Calculated properties

rev-vdW-DF2//r2SCAN+rVV10 run on amorphous HfO2 with 6.7 F per nm², reaction Hf(CO)2* + 4 F* → Hf vacancy + HfF4(CO)2(g) at a top Hf atom (originally bonded to 5 F and 1 O), 1.19 nm² cell (remark: not checked against measurements; a state may be metastable; one patch of a glass that a learned potential made; the surface is metastable, as it has a lower form) finished: desorption energy of the etching product = 2.98 eV